Q: What does derived from the RPA on formation and cohesion (on r²SCAN's orbitals) give for Sr7Zr(BO3)6 in R-3, no. 148?
A: The ΔEf per O atom (RPA) is -5.61 eV.

Task: estimate the derived from the RPA on formation and cohesion (on r²SCAN's orbitals) result for double perovskite Sr2ScTaO6 in P2_1/c, no. 14.
Answer: ΔEf per O atom (RPA) -5.84 eV

Q: What does derived from the RPA on formation and cohesion (on r²SCAN's orbitals) give for ilmenite-type ZnSiO3 in R-3, no. 148?
A: The ΔEf per O atom (RPA) is -4.10 eV.

Q: What does derived from the RPA on formation and cohesion (on r²SCAN's orbitals) give for BaHf(BO3)2 in R-3c, no. 167?
A: The ΔEf per O atom (RPA) is -5.36 eV.

Task: estimate the derived from the RPA on formation and cohesion (on r²SCAN's orbitals) result for AgCdVO4 in Cmcm, no. 63.
Answer: ΔEf per O atom (RPA) -2.88 eV

Task: estimate the derived from the RPA on formation and cohesion (on r²SCAN's orbitals) result for β-HfMo2O8 in C2/c, no. 15.
Answer: ΔEf per O atom (RPA) -3.30 eV

Q: What does derived from the RPA on formation and cohesion (on r²SCAN's orbitals) give for Sr2La2O5 in Cmce, no. 64?
A: The ΔEf per O atom (RPA) is -5.91 eV.

Q: What does derived from the RPA on formation and cohesion (on r²SCAN's orbitals) give for Ag2MoO4 in Fd-3m, no. 227?
A: The ΔEf per O atom (RPA) is -2.08 eV.

Q: What does derived from the RPA on formation and cohesion (on r²SCAN's orbitals) give for LaAgNb2O7 in I-4m2, no. 119?
A: The ΔEf per O atom (RPA) is -4.20 eV.

Task: estimate the derived from the RPA on formation and cohesion (on r²SCAN's orbitals) result for spinel ZnIn2O4 in Fd-3m, no. 227.
Answer: ΔEf per O atom (RPA) -3.16 eV

Task: estimate the derived from the RPA on formation and cohesion (on r²SCAN's orbitals) result for NaReO4 in I4_1/a, no. 88.
Answer: ΔEf per O atom (RPA) -2.82 eV

Q: What does derived from the RPA on formation and cohesion (on r²SCAN's orbitals) give for Ga2GeO5 in Cmcm, no. 63?
A: The ΔEf per O atom (RPA) is -3.18 eV.

Q: What does derived from the RPA on formation and cohesion (on r²SCAN's orbitals) give for HfB2O5 in P2_1/c, no. 14?
A: The ΔEf per O atom (RPA) is -4.89 eV.

Task: estimate the derived from the RPA on formation and cohesion (on r²SCAN's orbitals) result for Ba3Hf2O7 in I4/mmm, no. 139.
Answer: ΔEf per O atom (RPA) -6.07 eV

Task: estimate the derived from the RPA on formation and cohesion (on r²SCAN's orbitals) result for Ba3Ta4O12 in P-6m2, no. 187.
Answer: ΔEf per O atom (RPA) -4.86 eV

Task: estimate the derived from the RPA on formation and cohesion (on r²SCAN's orbitals) result for MgZrO3 in R-3, no. 148.
Answer: ΔEf per O atom (RPA) -5.60 eV